Computed values

Crystal; Symmetry; Case; Method; Result
CaHfTeO6; No. 149; -; DFT-r2SCAN; energy of formation -2.54 eV per atom
GeTe2; I4/mcm; (213) surface; r2SCAN+rVV10; work function 4.90 eV